{"compound": "WSeO₆", "space_group": "R3̄, #148", "method": "HSE06", "remark": "doubtful: it includes the strain energy of another functional's geometry", "enthalpy of mixing ΔH_mix from the R3̄c end members WO₃ and SeO₃ [meV/atom]": -16.34}